Simulation summary

Calculations on TlAu(CN)4 (C2/m, monoclinic) with HSE06 yield a computed band-gap energy of 5.1 eV.